{"formula": "Zr₆PtSb₂", "sg": "P-62m, no. 189", "xc": "PBEsol + spin-orbit coupling", "relative increase in electrical resistivity with temperature at 300 K [% per K]": 0.36, "ρ(77 K) [micro-ohm cm]": 7.6, "8 nm wire resistivity at 300 K along the best of three axes [micro-ohm cm]": 25, "current-weighted carrier mean free path ℓ (300 K) [nm]": 4.3, "Drude relaxation time at 300 K [fs]": 11, "electronic thermal conductivity κe at 300 K estimated using the Wiedemann-Franz law [W m-1 K-1]": 16}
{"formula": "tetragonal molybdenum disilicide", "xc": "DFT-r2SCAN", "relative increase in electrical resistivity with temperature at 300 K [% per K]": 0.43, "ρ(77 K) [micro-ohm cm]": 1.0, "8 nm wire resistivity at 300 K along the best of three axes [micro-ohm cm]": 27, "current-weighted carrier mean free path ℓ (300 K) [nm]": 42, "Drude relaxation time at 300 K [fs]": 63, "electronic thermal conductivity κe at 300 K estimated using the Wiedemann-Franz law [W m-1 K-1]": 50}
{"formula": "BaZnIn₂Sn", "sg": "I4mm, no. 107", "xc": "DFT-r2SCAN", "relative increase in electrical resistivity with temperature at 300 K [% per K]": 0.34, "ρ(77 K) [micro-ohm cm]": 6.9, "8 nm wire resistivity at 300 K along the best of three axes [micro-ohm cm]": 63, "current-weighted carrier mean free path ℓ (300 K) [nm]": 11, "Drude relaxation time at 300 K [fs]": 13, "electronic thermal conductivity κe at 300 K estimated using the Wiedemann-Franz law [W m-1 K-1]": 23}
{"formula": "Rh₂As", "sg": "Fm-3m, no. 225", "xc": "DFT-r2SCAN", "relative increase in electrical resistivity with temperature at 300 K [% per K]": 0.36, "ρ(77 K) [micro-ohm cm]": 0.68, "8 nm wire resistivity at 300 K along the best of three axes [micro-ohm cm]": 18, "current-weighted carrier mean free path ℓ (300 K) [nm]": 23, "Drude relaxation time at 300 K [fs]": 27, "electronic thermal conductivity κe at 300 K estimated using the Wiedemann-Franz law [W m-1 K-1]": 160}
{"formula": "CuAl", "sg": "P2₁/m, no. 11", "xc": "DFT-r2SCAN", "relative increase in electrical resistivity with temperature at 300 K [% per K]": 0.38, "ρ(77 K) [micro-ohm cm]": 0.90, "8 nm wire resistivity at 300 K along the best of three axes [micro-ohm cm]": 19, "current-weighted carrier mean free path ℓ (300 K) [nm]": 21, "Drude relaxation time at 300 K [fs]": 19, "electronic thermal conductivity κe at 300 K estimated using the Wiedemann-Franz law [W m-1 K-1]": 110}
{"formula": "CaAu2Si2", "sg": "I4/mmm", "xc": "PBEsol + spin-orbit coupling", "relative increase in electrical resistivity with temperature at 300 K [% per K]": 0.36, "ρ(77 K) [micro-ohm cm]": 2.7, "8 nm wire resistivity at 300 K along the best of three axes [micro-ohm cm]": 28, "current-weighted carrier mean free path ℓ (300 K) [nm]": 10, "Drude relaxation time at 300 K [fs]": 11, "electronic thermal conductivity κe at 300 K estimated using the Wiedemann-Franz law [W m-1 K-1]": 49}
{"formula": "L12 Pt₃Zn", "sg": "Pm-3m, no. 221", "xc": "PBEsol + spin-orbit coupling", "relative increase in electrical resistivity with temperature at 300 K [% per K]": 0.35, "ρ(77 K) [micro-ohm cm]": 4.9, "8 nm wire resistivity at 300 K along the best of three axes [micro-ohm cm]": 34, "current-weighted carrier mean free path ℓ (300 K) [nm]": 3.5, "Drude relaxation time at 300 K [fs]": 7.2, "electronic thermal conductivity κe at 300 K estimated using the Wiedemann-Franz law [W m-1 K-1]": 29}
{"formula": "ordered Ta₂W₀.₅Mo₀.₅", "sg": "P4/mmm, no. 123", "xc": "DFT-r2SCAN", "relative increase in electrical resistivity with temperature at 300 K [% per K]": 0.36, "ρ(77 K) [micro-ohm cm]": 2.1, "8 nm wire resistivity at 300 K along the best of three axes [micro-ohm cm]": 18, "current-weighted carrier mean free path ℓ (300 K) [nm]": 6.5, "Drude relaxation time at 300 K [fs]": 8.5, "electronic thermal conductivity κe at 300 K estimated using the Wiedemann-Franz law [W m-1 K-1]": 57}
{"formula": "BaPtGe", "sg": "P2₁3, no. 198", "xc": "PBEsol + spin-orbit coupling", "relative increase in electrical resistivity with temperature at 300 K [% per K]": 0.35, "ρ(77 K) [micro-ohm cm]": 8.8, "8 nm wire resistivity at 300 K along the best of three axes [micro-ohm cm]": 92, "current-weighted carrier mean free path ℓ (300 K) [nm]": 11, "Drude relaxation time at 300 K [fs]": 22, "electronic thermal conductivity κe at 300 K estimated using the Wiedemann-Franz law [W m-1 K-1]": 16}
{"formula": "Zr2PdCu3In2", "sg": "P-4m2", "xc": "DFT-r2SCAN", "relative increase in electrical resistivity with temperature at 300 K [% per K]": 0.35, "ρ(77 K) [micro-ohm cm]": 3.7, "8 nm wire resistivity at 300 K along the best of three axes [micro-ohm cm]": 33, "current-weighted carrier mean free path ℓ (300 K) [nm]": 11, "Drude relaxation time at 300 K [fs]": 16, "electronic thermal conductivity κe at 300 K estimated using the Wiedemann-Franz law [W m-1 K-1]": 38}
{"formula": "cubic lutetium dihydride", "xc": "DFT-r2SCAN", "relative increase in electrical resistivity with temperature at 300 K [% per K]": 0.40, "ρ(77 K) [micro-ohm cm]": 2.3, "8 nm wire resistivity at 300 K along the best of three axes [micro-ohm cm]": 24, "current-weighted carrier mean free path ℓ (300 K) [nm]": 10, "Drude relaxation time at 300 K [fs]": 13, "electronic thermal conductivity κe at 300 K estimated using the Wiedemann-Franz law [W m-1 K-1]": 54}
{"formula": "Ti8CN7", "sg": "Fm-3m", "xc": "DFT-r2SCAN", "relative increase in electrical resistivity with temperature at 300 K [% per K]": 0.45, "ρ(77 K) [micro-ohm cm]": 1.4, "8 nm wire resistivity at 300 K along the best of three axes [micro-ohm cm]": 26, "current-weighted carrier mean free path ℓ (300 K) [nm]": 4.3, "Drude relaxation time at 300 K [fs]": 6.4, "electronic thermal conductivity κe at 300 K estimated using the Wiedemann-Franz law [W m-1 K-1]": 35}